| Compound | System | Theory | Remark | Total EI cross section (15 eV) [Å²] | Total EI cross section (20 eV) [Å²] | Total EI cross section (30 eV) [Å²] | Total EI cross section (50 eV) [Å²] | Total EI cross section (70 eV) [Å²] | Total EI cross section (100 eV) [Å²] |
|---|---|---|---|---|---|---|---|---|---|
| gaseous SiFCl3 | name: trichlorofluorosilane | binary-encounter-Bethe (BEB) theory on G0W0 levels//ωB97X-D3(BJ) | not checked against measurements | 0.963 | 3.83 | 8.13 | 11.9 | 12.7 | 12.5 |
| gaseous RuF4 | name: ruthenium tetrafluoride | binary-encounter-Bethe (BEB) theory on G0W0 levels//ωB97X-D3(BJ) | not checked against measurements | 0.129 | 1.54 | 4.40 | 7.39 | 8.67 | 9.29 |
| gaseous GaF3(NCMe) | name: (acetonitrile)trifluorogallium | binary-encounter-Bethe (BEB) theory on G0W0 levels//ωB97X-D3(BJ) | not checked against measurements | 0.294 | 2.29 | 6.04 | 10.1 | 11.6 | 12.2 |
| gaseous PO2Cl | name: chlorodioxophosphorus | binary-encounter-Bethe (BEB) theory on G0W0 levels//ωB97X-D3(BJ) | not checked against measurements | 0.393 | 2.07 | 4.82 | 7.46 | 8.26 | 8.32 |